Formula, Symmetry, System, Method, Remark, top zone-centre optical mode [cm⁻¹]
TlPF₆, R-3m, -, rVV10, without LO-TO splitting, 735
FeNi₅, P-62m, -, r²SCAN, without LO-TO splitting, 293
MgMoF₆, R-3, -, PBEsol, without LO-TO splitting, 669
Pd2AuIn, P4/mmm, -, PBEsol, without LO-TO splitting, 187
Nb₂Ru, P4/mmm, -, r²SCAN, without LO-TO splitting, 246
TiIrCoAl, F-43m, -, PBEsol, without LO-TO splitting, 330
Mo₂Ni, I4/mcm, -, PBEsol, without LO-TO splitting, 344
Na₂YSbSe₄, P2/m, -, r²SCAN, without LO-TO splitting, 212
Ti₃TaN, Pm-3m, -, SG4, without LO-TO splitting, 602
MgIrCuAl, F-43m, -, PBEsol, without LO-TO splitting, 339
Cs₃TaO₂S₂, Imm2, lattice fixed to that of Cs₃VO₂S₂, PBEsol, without LO-TO splitting, 836
ZrNbSi₂Sb₂, P4mm, -, PBEsol, without LO-TO splitting, 338
Cd4SSe3, Pm, +0.8% biaxial strain in the (001) plane, r²SCAN, without LO-TO splitting, 258
Zn₂As₃Br, C2/c, -, r²SCAN+D3(BJ)-ATM, without LO-TO splitting, 274
Mg₂Al₂S₂Se₃, P-3m1, uniaxial [1-100] strain of -4.5%, PBEsol+D4+SOC, without LO-TO splitting, 573
SrAgZnAl₂, Imm2, -, PET-MAD-S 1.6 (machine-learned potential), without LO-TO splitting, 301